Relaxed structures from a DFT study of SiH3Cl adsorbed on Si-terminated C54-TiSi2(111) precovered with 3.7 N(CH3)2 per nm²

They can include metastable forms and reference structures, such as a clean host or a free molecule. Learned potentials proposed many of the starting structures, and made any amorphous part.

A slab (C10ClH33N5Si49Ti24), relaxed in rev-vdW-DF2 with the first 30 atoms held:
122
Lattice="11.8869 0 0 -3.2621 11.4608 0 0 0 25" pbc="T T F"
Si 0.07 2.651 6
Si 6.014 2.651 6
Si 2.945 6.471 6
Si 8.889 6.471 6
Si -0.123 10.292 6
Si 5.82 10.292 6
Si 3.042 1.896 6.934
Si 8.986 1.896 6.934
Si -0.026 5.716 6.934
Si 5.917 5.716 6.934
Si 2.849 9.536 6.934
Si 8.792 9.536 6.934
Ti 5.072 0.384 7.256
Ti 11.016 0.384 7.256
Ti 2.004 4.204 7.256
Ti 7.947 4.204 7.256
Ti -1.065 8.024 7.256
Ti 4.879 8.024 7.256
Ti -0.968 3.448 8.19
Ti 4.975 3.448 8.19
Ti 1.907 7.269 8.19
Ti 7.85 7.269 8.19
Ti -1.162 11.089 8.19
Ti 4.782 11.089 8.19
Si 1.062 1.936 8.512
Si 7.005 1.936 8.512
Si 3.937 5.757 8.512
Si 9.88 5.757 8.512
Si 0.868 9.577 8.512
Si 6.812 9.577 8.512
Si 3.999 1.211 9.45
Si 6.856 5.024 9.444
Si 3.797 8.838 9.446
Si 9.929 1.201 9.453
Si 0.916 5.014 9.453
Si -2.151 8.85 9.454
Si 2.924 3.456 9.741
Si 8.865 3.456 9.719
Si -0.143 7.265 9.703
Si 5.797 7.279 9.741
Si 2.734 11.093 9.71
Si 8.663 11.099 9.738
Si -0.226 10.34 10.538
Si -0.049 2.727 10.573
Si 5.904 2.701 10.585
Si 2.84 6.544 10.561
Si 8.763 6.511 10.571
Si 5.7 10.366 10.565
Ti 1.995 1.175 11.129
Ti 7.937 1.197 11.134
Ti 4.865 5.001 11.121
Ti 1.802 8.826 11.093
Ti 7.729 8.805 11.114
Ti -1.079 5.032 11.15
Ti 4.988 0.415 11.873
Ti 7.818 4.192 11.894
Ti -1.16 8.029 11.868
Ti 10.912 0.39 12.005
Ti 1.92 4.193 12.007
Ti 4.772 8.026 12.002
Si 3.994 2.699 12.195
Si 9.875 2.758 12.229
Si 6.841 6.508 12.201
Si 0.876 6.563 12.184
Si -2.255 10.314 12.154
Si 3.737 10.395 12.209
Si 0.314 2.372 12.924
Si 3.188 6.181 12.913
Si 6.06 10.004 12.911
Si 0.063 10.217 12.896
Si 9.123 6.316 13.105
Si 6.272 2.491 13.181
N 1.157 3.44 14.122
N 3.943 7.31 14.111
N 6.906 11.056 14.117
H 2.302 8.657 14.22
H 8.578 0.986 14.32
H -0.437 4.83 14.309
H 2.631 1.946 14.471
H 5.456 5.881 14.529
H 8.375 9.551 14.459
H -0.648 7.414 14.626
N 9.347 6.502 14.843
C 9.367 0.525 14.927
H 4.783 0.758 14.886
N 6.317 2.193 14.913
C 0.353 4.379 14.922
C 3.078 8.23 14.869
C 2.139 2.773 15
C 4.911 6.691 15.035
C 7.878 10.372 14.994
H 7.941 3.483 15.218
H 10.017 1.322 15.329
H 2.913 3.496 15.313
H 1.002 5.182 15.312
H 3.684 9.058 15.277
H 8.648 11.09 15.326
H 7.502 5.669 15.38
C -1.443 7.283 15.381
H 5.64 7.448 15.372
C 5.455 1.258 15.602
H 2.592 7.701 15.711
H -1.779 8.29 15.699
C 7.204 2.913 15.803
H -0.117 3.858 15.779
C 8.342 6.201 15.841
H 5.636 11.454 15.778
H 1.638 2.372 15.903
H 4.394 6.274 15.921
H 7.37 9.962 15.888
H -0.773 11.07 15.876
H 6.047 0.473 16.119
H -1.003 6.786 16.268
H 7.954 7.126 16.316
H 4.838 1.768 16.37
H 7.751 2.217 16.469
H 6.649 3.619 16.455
H 8.758 5.566 16.648
H 0.54 9.241 16.838
Si -0.275 10.451 17.133
H 0.51 11.423 17.94
Cl -1.916 9.881 18.271

A slab (C10ClH33N5Si49Ti24), relaxed in rev-vdW-DF2 with the first 30 atoms held:
122
Lattice="11.8869 0 0 -3.2621 11.4608 0 0 0 25" pbc="T T F"
Si 0.07 2.651 6
Si 6.014 2.651 6
Si 2.945 6.471 6
Si 8.889 6.471 6
Si -0.123 10.292 6
Si 5.82 10.292 6
Si 3.042 1.896 6.934
Si 8.986 1.896 6.934
Si -0.026 5.716 6.934
Si 5.917 5.716 6.934
Si 2.849 9.536 6.934
Si 8.792 9.536 6.934
Ti 5.072 0.384 7.256
Ti 11.016 0.384 7.256
Ti 2.004 4.204 7.256
Ti 7.947 4.204 7.256
Ti -1.065 8.024 7.256
Ti 4.879 8.024 7.256
Ti -0.968 3.448 8.19
Ti 4.975 3.448 8.19
Ti 1.907 7.269 8.19
Ti 7.85 7.269 8.19
Ti -1.162 11.089 8.19
Ti 4.782 11.089 8.19
Si 1.062 1.936 8.512
Si 7.005 1.936 8.512
Si 3.937 5.757 8.512
Si 9.88 5.757 8.512
Si 0.868 9.577 8.512
Si 6.812 9.577 8.512
Si 3.999 1.212 9.45
Si 6.856 5.024 9.445
Si 3.797 8.838 9.445
Si 9.929 1.2 9.453
Si 0.916 5.014 9.453
Si -2.151 8.849 9.454
Si 2.924 3.456 9.741
Si 8.865 3.456 9.72
Si -0.143 7.265 9.703
Si 5.797 7.279 9.741
Si 2.734 11.093 9.71
Si 8.663 11.099 9.737
Si -0.226 10.34 10.538
Si -0.049 2.727 10.572
Si 5.904 2.701 10.585
Si 2.84 6.544 10.561
Si 8.764 6.51 10.571
Si 5.701 10.366 10.565
Ti 1.995 1.175 11.129
Ti 7.937 1.197 11.133
Ti 4.865 5.001 11.12
Ti 1.803 8.826 11.093
Ti 7.73 8.805 11.114
Ti -1.079 5.031 11.15
Ti 4.988 0.415 11.873
Ti 7.818 4.192 11.895
Ti -1.161 8.028 11.869
Ti 10.912 0.39 12.005
Ti 1.92 4.193 12.007
Ti 4.773 8.025 12.002
Si 3.995 2.699 12.195
Si 9.874 2.758 12.23
Si 6.841 6.508 12.2
Si 0.876 6.564 12.186
Si -2.255 10.314 12.153
Si 3.738 10.395 12.209
Si 0.313 2.374 12.924
Si 3.188 6.182 12.913
Si 6.062 10.002 12.912
Si 0.063 10.216 12.896
Si 9.122 6.32 13.108
Si 6.271 2.49 13.182
N 1.157 3.439 14.123
N 3.946 7.309 14.111
N 6.906 11.057 14.116
H 2.307 8.658 14.224
H 8.574 0.982 14.318
H -0.433 4.833 14.312
H 2.626 1.94 14.469
H 5.457 5.877 14.526
H 8.379 9.556 14.46
H -0.661 7.429 14.633
N 9.342 6.5 14.846
C 9.364 0.524 14.926
H 4.772 0.761 14.878
N 6.313 2.188 14.914
C 0.355 4.379 14.924
C 3.083 8.23 14.871
C 2.136 2.768 15
C 4.916 6.688 15.032
C 7.88 10.376 14.994
H 7.944 3.467 15.227
H 10.012 1.323 15.327
H 2.914 3.488 15.313
H 1.006 5.18 15.316
H 3.692 9.057 15.278
H 8.648 11.097 15.326
H 7.504 5.65 15.378
C -1.452 7.283 15.39
H 5.646 7.444 15.367
C 5.446 1.254 15.597
H 2.598 7.701 15.714
H -1.795 8.283 15.722
C 7.201 2.901 15.808
H -0.117 3.858 15.78
C 8.341 6.183 15.843
H 5.635 11.452 15.777
H 1.635 2.368 15.903
H 4.4 6.273 15.92
H 7.374 9.965 15.888
H -0.743 11.038 15.868
H 6.034 0.462 16.11
H -1.004 6.778 16.269
H 7.949 7.1 16.329
H 4.832 1.762 16.368
H 7.742 2.2 16.474
H 6.649 3.608 16.46
H 8.763 5.541 16.642
H 0.521 9.206 16.887
Si -0.273 10.437 17.144
H 0.52 11.411 17.94
Cl -1.94 9.924 18.271

A slab (C10ClH33N5Si49Ti24), relaxed in rev-vdW-DF2 with the first 30 atoms held:
122
Lattice="11.8869 0 0 -3.2621 11.4608 0 0 0 25" pbc="T T F"
Si 0.07 2.651 6
Si 6.014 2.651 6
Si 2.945 6.471 6
Si 8.889 6.471 6
Si -0.123 10.292 6
Si 5.82 10.292 6
Si 3.042 1.896 6.934
Si 8.986 1.896 6.934
Si -0.026 5.716 6.934
Si 5.917 5.716 6.934
Si 2.849 9.536 6.934
Si 8.792 9.536 6.934
Ti 5.072 0.384 7.256
Ti 11.016 0.384 7.256
Ti 2.004 4.204 7.256
Ti 7.947 4.204 7.256
Ti -1.065 8.024 7.256
Ti 4.879 8.024 7.256
Ti -0.968 3.448 8.19
Ti 4.975 3.448 8.19
Ti 1.907 7.269 8.19
Ti 7.85 7.269 8.19
Ti -1.162 11.089 8.19
Ti 4.782 11.089 8.19
Si 1.062 1.936 8.512
Si 7.005 1.936 8.512
Si 3.937 5.757 8.512
Si 9.88 5.757 8.512
Si 0.868 9.577 8.512
Si 6.812 9.577 8.512
Si 3.984 1.208 9.448
Si 9.924 1.197 9.45
Si 0.909 5.029 9.441
Si 6.861 5.027 9.437
Si 3.781 8.85 9.445
Si -2.175 8.874 9.425
Si 8.868 3.444 9.684
Si 2.915 3.458 9.732
Si -0.164 7.3 9.736
Si 5.779 7.285 9.721
Si 2.737 11.096 9.716
Si 8.674 11.119 9.753
Si 8.796 6.555 10.503
Si -0.028 2.722 10.576
Si 5.89 2.689 10.563
Si 2.847 6.567 10.562
Si -0.235 10.339 10.568
Si 5.7 10.374 10.572
Ti 2.001 1.166 11.137
Ti 7.921 1.209 11.123
Ti -1.087 5 11.082
Ti 4.854 4.977 11.09
Ti 7.731 8.82 11.147
Ti 1.799 8.863 11.182
Ti 7.84 4.187 11.837
Ti 5.012 0.44 11.87
Ti 10.903 0.374 12.011
Ti 1.895 4.186 11.985
Ti 4.764 8.019 12
Si 0.91 6.529 12.136
Si 6.736 6.484 12.104
Ti -1.129 8.011 12.055
Si 3.963 2.696 12.186
Si 9.889 2.739 12.165
Si -2.166 10.333 12.204
Si 3.731 10.389 12.224
Si 9.016 6.285 12.818
Si 0.337 2.311 12.921
Si 3.228 6.12 12.905
Si 6.052 9.985 12.915
Si 0.133 10.22 13.086
Si 6.214 2.656 13.151
H -0.43 7.636 13.809
H 8.282 0.998 14.111
N 1.089 3.493 14.063
H -0.603 4.748 14.115
N 4.104 7.143 14.108
N 6.714 11.171 14.104
H 2.484 8.468 14.343
H 5.589 5.644 14.399
H 2.684 2.179 14.527
H 8.35 9.933 14.624
H 8.274 3.768 14.707
C 9.046 0.616 14.797
C 0.189 4.398 14.789
N 0.307 10.666 14.789
N 6.386 2.845 14.895
Si -1.599 7.365 14.859
C 3.292 8.034 14.944
H 2.411 10.62 14.902
H -1.679 11.313 14.949
C 2.094 2.973 15.003
C 5.104 6.46 14.952
C 7.633 10.607 15.104
H 9.611 1.469 15.21
H 0.754 5.265 15.168
H 9.872 5.982 15.25
H 2.774 3.789 15.3
H 5.88 7.18 15.268
H 9.265 8.357 15.267
H 3.921 8.851 15.338
H 4.589 1.914 15.42
C 7.495 3.59 15.466
H 8.54 0.091 15.632
C 1.536 10.579 15.565
C -0.848 11.013 15.6
H 8.184 11.427 15.595
H -0.28 3.884 15.651
H 2.846 7.485 15.794
C 5.382 2.512 15.882
H 1.607 2.567 15.91
H 7.176 4.577 15.859
H 4.62 6.041 15.854
H 7.078 10.048 15.883
H 1.568 9.655 16.168
H -1.177 10.173 16.24
H 2.657 0.401 16.266
H 7.949 3.031 16.308
H 4.926 3.422 16.323
H 1.599 11.428 16.263
Cl -0.166 7.617 16.472
H 5.825 1.933 16.715

A slab (C10ClH33N5Si49Ti24), relaxed in rev-vdW-DF2 with the first 30 atoms held:
122
Lattice="11.8869 0 0 -3.2621 11.4608 0 0 0 25" pbc="T T F"
Si 0.07 2.651 6
Si 6.014 2.651 6
Si 2.945 6.471 6
Si 8.889 6.471 6
Si -0.123 10.292 6
Si 5.82 10.292 6
Si 3.042 1.896 6.934
Si 8.986 1.896 6.934
Si -0.026 5.716 6.934
Si 5.917 5.716 6.934
Si 2.849 9.536 6.934
Si 8.792 9.536 6.934
Ti 5.072 0.384 7.256
Ti 11.016 0.384 7.256
Ti 2.004 4.204 7.256
Ti 7.947 4.204 7.256
Ti -1.065 8.024 7.256
Ti 4.879 8.024 7.256
Ti -0.968 3.448 8.19
Ti 4.975 3.448 8.19
Ti 1.907 7.269 8.19
Ti 7.85 7.269 8.19
Ti -1.162 11.089 8.19
Ti 4.782 11.089 8.19
Si 1.062 1.936 8.512
Si 7.005 1.936 8.512
Si 3.937 5.757 8.512
Si 9.88 5.757 8.512
Si 0.868 9.577 8.512
Si 6.812 9.577 8.512
Si 3.998 1.213 9.449
Si 6.855 5.024 9.445
Si 3.796 8.839 9.446
Si 9.929 1.202 9.453
Si 0.915 5.015 9.453
Si -2.152 8.851 9.454
Si 2.923 3.458 9.741
Si 8.865 3.457 9.72
Si -0.144 7.266 9.702
Si 5.797 7.281 9.742
Si 2.733 11.094 9.709
Si 8.663 11.1 9.738
Si -0.227 10.341 10.537
Si -0.05 2.728 10.574
Si 5.903 2.703 10.585
Si 2.839 6.544 10.56
Si 8.761 6.511 10.572
Si 5.7 10.367 10.564
Ti 1.995 1.177 11.129
Ti 7.935 1.2 11.132
Ti -1.08 5.034 11.148
Ti 4.864 5.003 11.123
Ti 1.802 8.827 11.093
Ti 7.729 8.807 11.118
Ti 4.986 0.418 11.873
Ti 7.817 4.196 11.896
Ti -1.163 8.032 11.866
Ti 10.909 0.394 12.004
Ti 1.917 4.196 12.007
Ti 4.771 8.028 12.003
Si 3.99 2.7 12.195
Si 9.874 2.763 12.229
Si 6.839 6.511 12.205
Si 0.872 6.567 12.184
Si -2.26 10.318 12.156
Si 3.735 10.397 12.205
Si 0.315 2.372 12.925
Si 3.181 6.188 12.913
Si 6.057 10.007 12.91
Si 0.059 10.219 12.895
Si 9.118 6.34 13.112
Si 6.266 2.496 13.182
N 1.149 3.45 14.12
N 3.939 7.314 14.113
N 6.883 11.077 14.115
H 2.309 8.675 14.221
H 8.536 0.989 14.298
H -0.453 4.832 14.294
H 2.631 1.967 14.486
H 5.445 5.876 14.53
H 8.373 9.599 14.478
H -0.646 7.421 14.634
C 9.327 0.543 14.912
H 4.787 0.731 14.865
N 6.298 2.194 14.912
C 0.336 4.387 14.912
N 9.343 6.525 14.854
C 3.081 8.24 14.87
C 2.131 2.794 15.008
C 4.904 6.688 15.036
C 7.858 10.415 15.004
H 7.896 3.509 15.235
H 9.965 1.351 15.31
H 2.901 3.523 15.319
H 0.98 5.195 15.303
H 3.693 9.063 15.279
H 8.612 11.151 15.334
H 7.499 5.692 15.392
C -1.436 7.288 15.393
H 5.635 7.441 15.375
C 5.454 1.23 15.587
H 2.589 7.715 15.712
H -1.759 8.298 15.722
H 8.86 0.013 15.765
C 7.163 2.927 15.812
H -0.134 3.867 15.769
H -0.784 11.071 15.834
H 1.632 2.398 15.912
C 8.342 6.22 15.853
H 4.383 6.273 15.921
H 7.349 10.002 15.896
H 6.061 0.443 16.083
H -0.994 6.777 16.271
H 7.955 7.142 16.335
H 4.834 1.712 16.368
H 7.716 2.239 16.481
H 6.591 3.622 16.46
H 8.759 5.578 16.655
Si -0.638 10.529 17.211
H 0.51 9.583 17.283
H -1.892 9.869 17.662
Cl 2.991 0.647 18.509

A slab (C10ClH33N5Si49Ti24), relaxed in rev-vdW-DF2 with the first 30 atoms held:
122
Lattice="11.8869 0 0 -3.2621 11.4608 0 0 0 25" pbc="T T F"
Si 0.07 2.651 6
Si 6.014 2.651 6
Si 2.945 6.471 6
Si 8.889 6.471 6
Si -0.123 10.292 6
Si 5.82 10.292 6
Si 3.042 1.896 6.934
Si 8.986 1.896 6.934
Si -0.026 5.716 6.934
Si 5.917 5.716 6.934
Si 2.849 9.536 6.934
Si 8.792 9.536 6.934
Ti 5.072 0.384 7.256
Ti 11.016 0.384 7.256
Ti 2.004 4.204 7.256
Ti 7.947 4.204 7.256
Ti -1.065 8.024 7.256
Ti 4.879 8.024 7.256
Ti -0.968 3.448 8.19
Ti 4.975 3.448 8.19
Ti 1.907 7.269 8.19
Ti 7.85 7.269 8.19
Ti -1.162 11.089 8.19
Ti 4.782 11.089 8.19
Si 1.062 1.936 8.512
Si 7.005 1.936 8.512
Si 3.937 5.757 8.512
Si 9.88 5.757 8.512
Si 0.868 9.577 8.512
Si 6.812 9.577 8.512
Si 3.988 1.193 9.441
Si 9.917 1.225 9.45
Si 3.789 8.851 9.448
Si 0.931 5.038 9.452
Si 6.846 5.027 9.452
Si -2.167 8.839 9.454
Si 2.929 3.446 9.708
Si 8.849 3.468 9.725
Si -0.155 7.278 9.726
Si 5.794 7.294 9.716
Si 2.725 11.094 9.725
Si 8.668 11.101 9.754
Si -0.029 2.673 10.521
Si 8.768 6.516 10.547
Si -0.232 10.337 10.54
Si 5.887 2.74 10.557
Si 2.832 6.522 10.572
Si 5.732 10.353 10.616
Ti 2.038 1.171 11.139
Ti 7.887 1.184 11.071
Ti -1.085 4.981 11.106
Ti 4.84 5.01 11.134
Ti 1.782 8.813 11.105
Ti 7.751 8.811 11.189
Ti 1.936 4.226 11.86
Ti 4.713 7.993 11.889
Ti 5.038 0.376 11.993
Ti 10.885 0.372 12.029
Ti 7.844 4.255 11.983
Ti -1.11 8.037 11.985
Si 9.791 2.705 12.115
Si 0.917 6.511 12.142
Si 3.947 2.73 12.217
Si 6.759 6.566 12.195
Si 3.804 10.303 12.154
Si -2.254 10.37 12.223
Si 6.284 2.392 12.898
Si 0.218 2.623 12.863
Si 9.07 6.345 12.92
Si 0.031 10.205 12.922
Si 3.151 6.295 13.185
Si 6.134 9.75 13.272
H 6.227 11.36 13.265
N 7.053 3.515 14.09
N -1.679 7.135 14.102
N 1.137 10.979 14.141
H -0.548 5.325 14.227
H 2.159 9.108 14.242
H 5.379 4.822 14.26
Si 0.081 0.462 14.488
H 8.653 2.16 14.477
H 3.433 1.361 14.587
H 9.013 8.822 14.559
H 1.532 0.729 14.694
H 1.859 4.272 14.758
C -0.79 6.208 14.834
C 6.186 4.409 14.877
N 3.027 6.025 14.914
C 1.957 9.987 14.869
C 8.069 2.934 14.99
C -2.127 8.176 15.034
N 6.084 9.579 15.02
C 4.036 0.591 15.082
H 0.153 6.723 15.09
H 6.917 7.652 15.166
H 2.921 10.438 15.154
H 5.143 11.458 15.249
H 8.771 3.719 15.319
H 6.788 5.244 15.276
H -1.268 8.801 15.336
H 4.073 7.78 15.365
H 8.45 10.722 15.36
H 4.963 1.059 15.459
C 2.4 4.863 15.516
H 5.741 3.863 15.73
H -1.279 5.867 15.767
C 6.618 8.493 15.81
H 1.432 9.659 15.787
H 3.47 0.19 15.942
Cl 11.206 1.958 15.907
H 7.592 2.49 15.885
C 3.621 6.921 15.882
H 9.329 7.722 15.944
C 5.573 10.651 15.86
H 3.15 4.196 15.989
H 1.677 5.158 16.3
H 7.496 8.826 16.395
H 4.407 6.414 16.478
H 5.87 8.127 16.535
H 4.779 10.266 16.53
H 6.366 11.088 16.493
H 2.862 7.296 16.597

A slab (C10ClH33N5Si49Ti24), relaxed in rev-vdW-DF2 with the first 30 atoms held:
122
Lattice="11.8869 0 0 -3.2621 11.4608 0 0 0 25" pbc="T T F"
Si 0.07 2.651 6
Si 6.014 2.651 6
Si 2.945 6.471 6
Si 8.889 6.471 6
Si -0.123 10.292 6
Si 5.82 10.292 6
Si 3.042 1.896 6.934
Si 8.986 1.896 6.934
Si -0.026 5.716 6.934
Si 5.917 5.716 6.934
Si 2.849 9.536 6.934
Si 8.792 9.536 6.934
Ti 5.072 0.384 7.256
Ti 11.016 0.384 7.256
Ti 2.004 4.204 7.256
Ti 7.947 4.204 7.256
Ti -1.065 8.024 7.256
Ti 4.879 8.024 7.256
Ti -0.968 3.448 8.19
Ti 4.975 3.448 8.19
Ti 1.907 7.269 8.19
Ti 7.85 7.269 8.19
Ti -1.162 11.089 8.19
Ti 4.782 11.089 8.19
Si 1.062 1.936 8.512
Si 7.005 1.936 8.512
Si 3.937 5.757 8.512
Si 9.88 5.757 8.512
Si 0.868 9.577 8.512
Si 6.812 9.577 8.512
Si 6.862 5.019 9.447
Si 3.79 8.83 9.439
Si 3.999 1.21 9.464
Si 9.94 1.21 9.466
Si 0.931 5.018 9.469
Si -2.13 8.849 9.464
Si 2.941 3.451 9.737
Si 8.872 3.463 9.72
Si -0.129 7.263 9.726
Si 5.803 7.27 9.707
Si 2.739 11.09 9.72
Si 8.664 11.094 9.737
Si -0.056 2.718 10.565
Si 5.88 2.701 10.594
Si 2.821 6.513 10.596
Si 8.775 6.507 10.582
Si -0.218 10.368 10.553
Si 5.698 10.369 10.564
Ti 4.885 5.014 11.126
Ti 1.806 8.821 11.089
Ti 7.733 8.805 11.092
Ti 1.981 1.21 11.193
Ti 7.932 1.202 11.154
Ti -1.045 5.034 11.203
Ti 4.98 0.431 11.887
Ti 1.931 4.237 11.906
Ti 7.807 4.187 11.89
Ti -1.133 8.025 11.895
Ti 4.745 7.996 11.876
Ti 10.909 0.395 11.989
Si 9.893 2.749 12.233
Si 6.844 6.52 12.231
Si -2.247 10.322 12.156
Si 3.714 10.362 12.233
Si 3.968 2.742 12.281
Si 0.954 6.554 12.286
Si 6.016 9.975 12.894
Si 0.084 10.186 12.913
Si 0.275 2.476 13.053
Si 9.135 6.274 13.104
Si 6.267 2.487 13.178
Si 3.289 6.279 13.183
N 6.901 11.001 14.09
H 8.602 0.961 14.319
H 8.294 9.416 14.399
H 2.075 1.238 14.818
N 0.52 2.657 14.79
N 9.295 6.439 14.847
H -0.562 6.997 14.769
C 9.367 0.459 14.924
N 6.333 2.271 14.913
N 3.536 6.065 14.898
H 4.761 0.874 14.97
H -1.04 4.055 15.01
H 5.02 7.555 15.011
C 7.844 10.254 14.952
H 7.965 3.573 15.139
H 2.171 4.49 15.052
H 2.683 9.508 15.055
H 7.3 5.927 15.232
H 8.653 10.919 15.293
H 10.03 1.219 15.363
C 1.484 1.85 15.517
C -1.413 7.018 15.468
C -0.322 3.492 15.627
C 5.446 1.398 15.656
C 2.918 5.01 15.667
C 4.53 6.803 15.651
H 5.604 11.367 15.743
C 7.25 3.008 15.758
C 8.166 6.356 15.752
H -1.581 8.071 15.771
H 7.315 9.853 15.837
H 3.673 4.266 15.996
H 5.307 6.122 16.048
H 2.181 2.475 16.103
H 7.879 7.354 16.138
H 6.023 0.641 16.222
H 0.975 1.173 16.231
H 0.279 4.216 16.208
H 1.391 7.756 16.202
Si 1.77 9.193 16.185
H 0.557 10.056 16.175
H 4.838 1.965 16.39
H 7.822 2.324 16.416
H 10.995 2.884 16.358
H 6.714 3.722 16.414
H -1.131 6.449 16.375
H 4.079 7.321 16.52
H 2.423 5.408 16.575
H 8.405 5.718 16.624
Cl 2.788 9.59 17.964

A slab (C10ClH33N5Si49Ti24), relaxed in rev-vdW-DF2 with the first 30 atoms held:
122
Lattice="11.8869 0 0 -3.2621 11.4608 0 0 0 27.5" pbc="T T F"
Si 0.07 2.651 6
Si 6.014 2.651 6
Si 2.945 6.471 6
Si 8.889 6.471 6
Si -0.123 10.292 6
Si 5.82 10.292 6
Si 3.042 1.896 6.934
Si 8.986 1.896 6.934
Si -0.026 5.716 6.934
Si 5.917 5.716 6.934
Si 2.849 9.536 6.934
Si 8.792 9.536 6.934
Ti 5.072 0.384 7.256
Ti 11.016 0.384 7.256
Ti 2.004 4.204 7.256
Ti 7.947 4.204 7.256
Ti -1.065 8.024 7.256
Ti 4.879 8.024 7.256
Ti -0.968 3.448 8.19
Ti 4.975 3.448 8.19
Ti 1.907 7.269 8.19
Ti 7.85 7.269 8.19
Ti -1.162 11.089 8.19
Ti 4.782 11.089 8.19
Si 1.062 1.936 8.512
Si 7.005 1.936 8.512
Si 3.937 5.757 8.512
Si 9.88 5.757 8.512
Si 0.868 9.577 8.512
Si 6.812 9.577 8.512
Si 0.917 5.016 9.45
Si 3.796 8.835 9.446
Si 4 1.217 9.453
Si 9.924 1.202 9.454
Si 6.86 5.026 9.451
Si -2.153 8.849 9.456
Si 2.921 3.458 9.735
Si 8.865 3.46 9.729
Si -0.143 7.267 9.712
Si 5.799 7.277 9.742
Si 2.732 11.091 9.706
Si 8.662 11.1 9.735
Si -0.228 10.334 10.542
Si -0.05 2.721 10.566
Si 5.913 2.703 10.582
Si 2.835 6.538 10.566
Si 8.772 6.513 10.579
Si 5.705 10.365 10.558
Ti 1.986 1.171 11.114
Ti 7.933 1.191 11.149
Ti -1.067 5.022 11.14
Ti 4.862 4.999 11.121
Ti 1.806 8.822 11.101
Ti 7.726 8.81 11.119
Ti 4.987 0.407 11.872
Ti 7.813 4.193 11.914
Ti -1.186 8.022 11.882
Ti 10.915 0.403 12.003
Ti 1.927 4.201 12.004
Ti 4.791 8.029 12.001
Si -2.258 10.324 12.147
Si 3.978 2.688 12.161
Si 9.875 2.77 12.234
Si 6.858 6.51 12.2
Si 0.872 6.574 12.211
Si 3.738 10.385 12.185
Si 0.313 2.396 12.922
Si 3.196 6.202 12.924
Si 6.048 10.044 12.915
Si 0.058 10.201 12.902
Si 9.162 6.295 13.14
Si 6.245 2.468 13.202
N 1.212 3.423 14.119
N 4 7.315 14.113
N 6.899 11.094 14.125
H 8.586 1.051 14.335
H 2.369 8.671 14.257
H 2.654 1.88 14.426
H -0.324 4.872 14.368
H 5.518 5.881 14.501
H 8.351 9.574 14.463
H 5.713 0.065 14.672
C 9.372 0.578 14.935
N 6.144 2.111 14.932
N 9.429 6.218 14.875
H -1.331 7.997 14.888
C 3.161 8.247 14.888
C 2.19 2.713 14.971
C 0.462 4.377 14.951
C 4.991 6.696 15.016
C 7.871 10.404 14.998
H 8.474 4.374 15.112
H 10.033 1.371 15.329
H 2.985 3.414 15.281
H 1.151 5.146 15.343
H 5.738 7.449 15.326
H 3.785 9.075 15.27
H 8.655 11.113 15.318
C 5.707 0.834 15.46
H 6.387 4.116 15.496
C -1.703 7.229 15.586
C 8.908 5.174 15.727
H 2.698 7.729 15.749
H 8.904 0.056 15.792
H -0.002 3.855 15.811
H 4.679 0.885 15.878
H 1.692 2.316 15.876
C 6.169 3.143 15.949
H 4.496 6.292 15.919
H 7.363 10.003 15.896
H -0.825 6.788 16.103
H 6.379 0.495 16.275
H 9.712 4.726 16.345
H 8.13 5.552 16.423
H 9.564 7.734 16.356
H 5.189 3.218 16.464
H 6.932 2.937 16.727
H -0.046 8.223 18.53
Cl 2.297 6.511 18.552
H -0.516 5.836 18.807
Si 0.375 6.961 19.193
H 0.409 7.125 20.671
